Crystal  Space group  Functional  Result
Pb₃CdSn₂S₆  C2/m, No. 12  GGA-PBEsol  cell volume per atom 24 A^3/atom
TiWCu  I4mm, No. 107  r²SCAN  formation energy from the elements 0.2 eV/atom